DFT results

Tl2Cu2SnS4 (#72), neutral copper-site vacancy (V_{Cu}) by r2SCAN => change of the net moment by a vacancy 0.00 μB
MgFeIr (#74), neutral iron-site vacancy (V_{Fe}) by r2SCAN => change of the net moment by a vacancy 3.61 μB
LaThN2 (#166), neutral nitrogen-site vacancy (V_{N}) by r2SCAN => change of the net moment by a vacancy 0.00 μB
HfCoPt2 (P4/mmm), neutral Co vacancy by r2SCAN => change of the net moment by a vacancy 1.8 μB
Gd4Mo4O11 (#55), neutral molybdenum-site vacancy (V_{Mo}) by r2SCAN => change of the net moment by a vacancy 0.08 μB
AgTe2 (#205), neutral silver-site vacancy (V_{Ag}) by r2SCAN+rVV10 => change of the net moment by a vacancy 0.00 μB
Pd7Sn4 (P3121), neutral Sn vacancy by r2SCAN => change of the net moment by a vacancy 0.00 μB
Ti6Ir7Ga16 (#225), neutral gallium-site vacancy (V_{Ga}) by r2SCAN => change of the net moment by a vacancy 0.00 μB
KNdPdO3 (#12), neutral oxygen-site vacancy (V_{O}) by r2SCAN (remark: 4f moments left out) => change of the net moment by a vacancy 0.00 μB
In2TeSe4 (#87), neutral indium-site vacancy (V_{In}) by r2SCAN+rVV10 => change of the net moment by a vacancy 1 μB
CdSc2Se4 (#227), neutral selenium-site vacancy (V_{Se}) by r2SCAN+rVV10 => change of the net moment by a vacancy 0.00 μB
InWO4 (#13), neutral oxygen-site vacancy (V_{O}) by r2SCAN => change of the net moment by a vacancy 2.73 μB
Li2Ti3O7 (#11), neutral oxygen-site vacancy (V_{O}) by r2SCAN => change of the net moment by a vacancy 0.00 μB
Li2PtIn (#216), neutral platinum-site vacancy (V_{Pt}) by r2SCAN => change of the net moment by a vacancy 0.00 μB
Mg8Au6Al (#148), neutral magnesium-site vacancy (V_{Mg}) by r2SCAN => change of the net moment by a vacancy 0.00 μB
Cr4OsGaC2 (#187), neutral gallium-site vacancy (V_{Ga}) by PBEsol => change of the net moment by a vacancy 0.00 μB
RaRuO3 (Pm-3m), neutral O vacancy by r2SCAN => change of the net moment by a vacancy 0.57 μB
LiSnTe2 (#15), neutral tin-site vacancy (V_{Sn}) by r2SCAN => change of the net moment by a vacancy 0.00 μB
Sr2ZnS3 (#62), neutral sulfur-site vacancy (V_{S}) by r2SCAN => change of the net moment by a vacancy 0.00 μB
Ag2Te3S (#9), neutral silver-site vacancy (V_{Ag}) by r2SCAN+rVV10 => change of the net moment by a vacancy 0.00 μB
Ba4Ir2O9 (#189), neutral oxygen-site vacancy (V_{O}) by r2SCAN => change of the net moment by a vacancy 0.92 μB
NaHf2N3 (#63), neutral nitrogen-site vacancy (V_{N}) by r2SCAN => change of the net moment by a vacancy 0.00 μB
Mn2Pt5Ga (#55), neutral manganese-site vacancy (V_{Mn}) by r2SCAN => change of the net moment by a vacancy 4.64 μB
Cu2ZnSnTe2Se2 (#5), neutral tellurium-site vacancy (V_{Te}) by r2SCAN+rVV10 => change of the net moment by a vacancy 0.00 μB